First-principles data

HISS predicts that P substituting for Se (site 4 of 4) in Pt5SSe4Te5 (P3m1) (1 in 12) has a density of electronic states g(E) within roughly 0.4 eV on either side of the Fermi level of 0.236 states/eV per atom. HSE06 hybrid DFT gives a germanium atom occupying a boron lattice site (GeB) in Ba₂AgB₂O₆ (No. 12) (1 out of 6) a density of electronic states g(E) within roughly 0.4 eV on either side of the Fermi level of 0.005 states/eV per atom. HSE06 hybrid DFT predicts that BaSrZnAl (No. 160) has a density of electronic states g(E) within roughly 0.4 eV on either side of the Fermi level of 0.789 states/eV per atom. r2SCAN meta-GGA predicts that Zn substituting for Au in TiAu2 (I4/mmm) (1 in 18) has a density of electronic states g(E) within roughly 0.4 eV on either side of the Fermi level of 0.530 states/eV per atom, a near-EF spin polarization of 45.81 %, a M_tot per cell of 5.445 Bohr magnetons and a maximum site-projected spin moment of 0.549 Bohr magnetons. v2-sregTM gives a neutral zirconium vacancy (VZr) in Zr₂AlN (No. 166) (52 atoms per supercell) a density of electronic states g(E) within roughly 0.4 eV on either side of the Fermi level of 0.394 states/eV per atom. DFT (PBEsol) predicts that Zr₇TaC₄ (No. 156) has a density of electronic states g(E) within roughly 0.4 eV on either side of the Fermi level of 0.819 states/eV per atom, a G_Hill of 50.62 GPa, a Hill-averaged Young's modulus of 134.3 GPa, a max. Γ phonon freq. (computed cell) of 609.9 cm⁻¹, an energy relative to the composition-weighted average of Zr₂C and Ta₂C in their P3̄m1 forms of 20.23 meV per atom and a Hill-averaged Poisson ratio of 0.327. DFT (PBEsol) gives Ti₄TaV₃N₄ (No. 107) a density of electronic states g(E) within roughly 0.4 eV on either side of the Fermi level of 0.524 states/eV per atom. SG4 predicts that a boron atom occupying a carbon lattice site (BC) in Hf₄GeC₂P (No. 187) (1 out of 8) has a density of electronic states g(E) within roughly 0.4 eV on either side of the Fermi level of 0.322 states/eV per atom.